DFT results

r²SCAN+rVV10 predicts that the etch step (*O)3Si(CH3) + HF(g) + NH3(g) → (*O)3SiF + CH4(g) + NH3(g) (HF replacing CH3, with NH3 as the proton's relay) on amorphous SiO2 with 4.1 × 10¹⁴ Si-CH3 groups/cm² (reacting Si initially has nearest neighbors O at 1.62, 1.64 and 1.67 Å and C at 1.85 Å and loses its bond to the one at 1.85 Å, 1.45 nm² cell) (remark: one patch of a glass that a learned potential made; one site of one small amorphous model; charges from the smooth valence density) has a Bader charge of the reacting Si atom at the transition state of 3.17 e, a Bader charge of the reacting C atom at the transition state of -0.61 e, a Bader charge of the reacting F atom at the transition state of -0.87 e and a Bader charge of the reacting N atom at the transition state of -1.25 e.
r²SCAN+rVV10 predicts that the reaction [C2H3O2]* + Mo(NtBu)2(NMe2)2 → NMe2* + [C2H3O2]Mo(NtBu)2(NMe2) (Mo(NtBu)2(NMe2)2 = bis(tert-butylimido)bis(dimethylamido)molybdenum) at a full inhibitor layer of acetic acid (bound by AcOH + NH2* → C2H3O2* + NH3; 4.3 per nm²), less one molecule per cell, on a-Si3N4 with an areal density of 4.3 per nm² for NH2 and 4.3 per nm² for NH (1.16 nm² surface unit cell) (remark: an unconfirmed saddle; one patch of a glass that a learned potential made; the slab has a lower form) has a Bader charge of the reacting Si atom at the transition state of 3.15 e, a Bader charge of the reacting O atom at the transition state of -1.45 e, a Bader charge of the reacting Mo atom at the transition state of 2.25 e and a Bader charge of the reacting N atom at the transition state of -1.21 e.